DFT results

cadmium mercury zinc sulfide (CdHg2ZnS4) (I-42m, no. 121) by HSE06 => volume 24.2 A^3/atom
IrNiCu2 intermetallic (P4mm, no. 99) by MGGAC => DOS within ~0.2 eV of EF 0.963 states/eV per atom, average Fermi velocity 2.842 10⁵ m/s
MnGeCl4 (C2/m, no. 12), freestanding sheet, number of layers: 2 by HSE06 => valence band maximum below the vacuum level 7.36 eV
W2Rh3Zn intermetallic (P4/mmm, no. 123), (110) surface plane, 7.8 Å slab by PET-MAD-S 1.6 (machine-learned potential) => surface energy γ 2.85 J/m²
lanthanum gold oxide (LaAuO) (P4/nmm, no. 129), (101) surface plane, 10.6 Å slab by r2SCAN => surface energy γ 0.70 J/m²
Cd5STe2Se2 (C2/m, no. 12) by PBEsol => DOS within ~0.4 eV of EF 0.308 states/eV per atom
Mg3MoO6 (R3), Sb substituting for Mg (site 1 of 3), 1 in 21 by r2SCAN+D3(BJ)-ATM => substitution energy 4.53 eV
yttrium platinum silicide (Y2PtSi3) (Fmmm, no. 69), V_Y× (next to 4 Pt and 8 Si), 24-atom supercell, referenced to the pure elements by PBEsol => formation enthalpy 4.46 eV
Hf2ZrTiPd4Ge8 (I4mm, no. 107) by vdW-DF2 => DOS within ~0.4 eV of EF 0.567 states/eV per atom
Zr2GaC (R-3m) by r2SCAN => DOS within ~0.4 eV of EF 0.335 states/eV per atom
Sb2AsTe2 (C2/m, no. 12) by r2SCAN-L => DOS within ~0.4 eV of EF 0.215 states/eV per atom
MnAl6 intermetallic (Cmcm, no. 63), Ag_Mn, substituted fraction x = 1/6 by r2SCAN => substitution energy 1.71 eV
Ti6MoCu intermetallic (I4/mmm, no. 139), (100) surface plane, 6.4 Å slab by HSE06 => DOS within ~0.2 eV of EF 0.714 states/eV per atom
HgTeSe2 (C2/m, no. 12), freestanding sheet, number of layers: 3 by HSEsol => valence band maximum below the vacuum level 5.41 eV
LaY3In2 intermetallic, (110) thin film, thickness ≈ 9 Å, indexed as {10-10} in the underlying hexagonal cell, Pb substituted for the outermost In by HSEsol => theoretical band gap 0.00 eV
Co3CuAl3 (R3m) by PBEsol+DMFT => highest long-lived on-site d-electron moment in the paramagnetic (PM) phase 1.050 μB, largest equal-time local magnetic moment of any d shell 1.679 μB